crystal, symmetry, case, theory, remark, result
SrSnO3, Imma, "Rh substituting for Sn, 12.5% Rh", MS1, -, net spin moment of the cell 1 μB; largest spin moment on one atom 0.665 μB
KYIn2Cl6, R3, "Ti substituting for Y, 1 in 4", DFT-LDA, -, net spin moment of the cell 0.997 μB; largest spin moment on one atom 0.838 μB
HfZr3O8, No. 121, "tantalum at the zirconium position (site 2 of 2), site fraction 1/12", DFT (PBEsol), "doubtful: the moment doesn't fit the electron count, so bands are partly filled on this k-mesh", net spin moment of the cell 0.776 μB; largest spin moment on one atom 0.521 μB
LiNbO3-type ZnTiO3, No. 161, "arsenic at the oxygen position, site fraction 1/24", DFT (r2SCAN), -, net spin moment of the cell 1 μB; largest spin moment on one atom 0.337 μB
Mg3Cd2HgS6, No. 8, "copper at the cadmium position (site 2 of 2), site fraction 1/6", DFT (PBEsol), -, net spin moment of the cell 0.999 μB; largest spin moment on one atom 0.331 μB
stannite Cu2CdSiTe4, -, "bromine at the tellurium position, site fraction 1/16", DFT-LDA, "doubtful: the moment doesn't fit the electron count, so bands are partly filled on this k-mesh", net spin moment of the cell 0.781 μB; largest spin moment on one atom 0.134 μB
Sn4PtS8Se2, No. 8, "phosphorus at the selenium position (site 2 of 2), site fraction 1/4", rVV10, "doubtful: the moment doesn't fit the electron count, so bands are partly filled on this k-mesh", net spin moment of the cell 0.889 μB; largest spin moment on one atom 0.254 μB
Sr2CaWN4, No. 31, "neutral calcium antisite on the tungsten site, simulation box of 32 atoms", r2SCAN+rVV10, -, net spin moment of the cell 4 μB; largest spin moment on one atom 0.852 μB
Cd6S2Se3Te, Cm, "As substituting for Se (site 2 of 3), 1 in 9", hybrid DFT (HSE06), doubtful, net spin moment of the cell 0.250 μB; largest spin moment on one atom 0.038 μB
layered hexagonal MgMoN2, -, "zinc at the molybdenum position, site fraction 1/8", DFT (PBEsol), doubtful, net spin moment of the cell 0.336 μB; largest spin moment on one atom 0.035 μB
Ni5GaBi, No. 123, "neutral nickel antisite on the gallium site, simulation box of 28 atoms", DFT (r2SCAN), doubtful, net spin moment of the cell 4.327 μB
Ta2O5, No. 63, "neutral missing tantalum atom, simulation box of 42 atoms", SCAN+rVV10, -, net spin moment of the cell 3 μB; largest spin moment on one atom 0.492 μB
SrLaAsSe, R3m, "Bi substituting for Se, 1 in 7", HLE17, doubtful, net spin moment of the cell 0.997 μB
GaAl4P4As, No. 82, "neutral missing gallium atom, simulation box of 40 atoms", DFT-LDA, -, net spin moment of the cell 2.922 μB; largest spin moment on one atom 0.198 μB
SrTlSCl, No. 160, "neutral missing chlorine atom, simulation box of 28 atoms", r2SCAN+rVV10, -, net spin moment of the cell 1 μB; largest spin moment on one atom 0.031 μB
MgCd2S3, Cm, "neutral Cd vacancy (site 2 of 4), 36-atom cell", LAK, -, net spin moment of the cell 2 μB; largest spin moment on one atom 0.256 μB